- amorphous InGaZnO4 (cooled at 270 K/ps), In atom (neighbours O at 2.04, 2.10, 2.23, 2.29, 2.33 and 2.63 Å; nearest metal Ga at 2.92 Å; 3.8 Å from the defect) at an O vacancy (charge +2; the missing O was bonded to 1 In, 1 Ga and 1 Zn; nearest metals Ga at 1.7 Å, Zn at 2.4 Å, In at 2.9 Å, Zn at 3.1 Å and In at 3.6 Å): HSE06 on r²SCAN geometries (remark: such values missed their lab check, which had only other elements; a learned potential made the glass; the structure isn't a minimum in HSE06; the sign means little, as η is near 1) indium-115 quadrupolar coupling C_Q 194 MHz, asymmetry parameter of the nuclear quadrupole interaction 0.91